compound  space group  case  measured  theory  remark  result
trigonal SiH  P-3m1, no. 164  -  -  PBE0@PBE  doubtful: differences from other cells or methods may come from unequal k-meshes, smearings or other settings  computed smallest direct gap 3.541 eV
MgZnO2  C2/m  (100) surface, 6.4 Å film  -  PBE  -  electron affinity 3.12 eV
rhombohedral CrF3  R-3c, no. 167  Zn_Cr, on 1 of 8 sublattice sites  -  PBE0  -  computed widest gap near the Fermi level 3.717 eV; computed gap between filled and empty levels 0.000 eV; net spin moment of the cell 20 μB; largest spin moment on one atom 2.866 μB
rhombohedral Y2Ni2BiSb  R3m, no. 160  -  -  BLYP  -  computed smallest direct gap 1.052 eV
(10-10)-oriented trigonal CrFe2 surface  P-3m1, no. 164  t_film = 13.7 Å  -  PBEsol  -  mean distance to the nearest neighbour 2.367 Å; distance between the film's outermost nuclei 12.38 Å; shortest distance between two atoms 2.310 Å
BiSbSeTe2  -  neutral V_Te (next to 2 Bi and 1 Sb) in a sheet, vs. pure elements, 20 atoms/cell  -  PET-OMat-S (machine-learned potential)  -  formation energy 1.42 eV
NbSnPtSe5S  -  sheet  -  LDA  doubtful: it includes the strain energy of another functional's geometry  energy of mixing from NbSnPtS6 and NbSnPtSe6 as such sheets -0.637 meV/atom
(110)-oriented tetragonal CuInTe2 surface  I-42d, no. 122  t_film = 6.5 Å  -  PBE  doubtful: it includes the strain energy of another functional's geometry  surface energy 0.26 J/m2
monoclinic HfSSe  P2/m, no. 10  sheet, 2 ML  -  HSE06@PBE  -  computed band gap 1.45 eV
orthorhombic SnGeSi4  Imm2, no. 44  -  -  PBE  -  volume 23.3 Å³/atom
trigonal WMoSe2Te2  P3m1, no. 156  Sb_Te (site 3 of 4), on 1 of 12 sublattice sites  -  rev-vdW-DF2  -  substitution energy 1.21 eV
trigonal CdZnO2  P3m1, no. 156  Sn_Cd (site 2 of 2), on 1 of 8 sublattice sites  -  PBE  -  computed gap between filled and empty levels 0.000 eV
Na3AgIn2  Fd-3m  Cd substituting for Ag, 1 in 4  -  r²SCAN  -  lattice constant a 13.71 Å; mean distance from the doped site to its 6 nearest neighbours 3.017 Å; change in volume per atom 1.681 %
RhPtO4  Cmmm  (010) surface, 6.4 Å film  -  PET-OMat-S (machine-learned potential)  -  surface energy 0.98 J/m2
monoclinic Ti4GeSi7  C2, no. 5  Ta_Ti (site 2 of 3), on 1 of 8 sublattice sites  -  PET-OMat-S (machine-learned potential)  -  substitution energy 0.24 eV
zinc-blende SiC  -  B_C, on 1 of 16 sublattice sites  undoped SiC (3C, zincblende, F-43m): band gap = 2.4 eV (298 K)  r²SCAN  -  computed widest gap near the Fermi level 1.394 eV; computed gap between filled and empty levels 0.000 eV
(100)-oriented tetragonal B2Te5 surface  I4/m, no. 87  t_film = 11.5 Å  -  PBEsol  -  ionization energy 5.01 eV
Ge3Si3N8  C2  Al substituting for Si (site 2 of 2), 1 in 6  -  LDA  -  net spin moment of the cell 0.965 μB; largest spin moment on one atom 0.063 μB
(010)-oriented monoclinic Sn2Sb2Te5 surface  Cm, no. 8  t_film = 12.4 Å  -  r²SCAN  -  computed smallest direct gap 0.551 eV
HfZrO4  Pmmn  (010) surface, 8.9 Å film  -  PBE0@PBE  -  electron affinity 1.02 eV
tetragonal Li2HfVO4  P4/mmm, no. 123  Ag_Li, 25% Ag doping  -  r²SCAN  -  density of states within about 0.4 eV of the Fermi level 0.160 states/eV per atom; spin polarisation near the Fermi level 62.88 %; net spin moment of the cell 4.932 μB; largest spin moment on one atom 2.229 μB
rhombohedral HfZr2Ti2N5  R-3m, no. 166  -  -  PBEsol  -  density of states within about 0.4 eV of the Fermi level 0.353 states/eV per atom
rhombohedral Rb4Au7Sn2  R-3m, no. 166  -  -  PBEsol  -  density of states within about 0.4 eV of the Fermi level 0.261 states/eV per atom
(100)-oriented orthorhombic IrPtSi2 surface  Pmn21, no. 31  t_film = 3.5 Å  -  PBEsol  -  density of states within about 0.4 eV of the Fermi level 0.611 states/eV per atom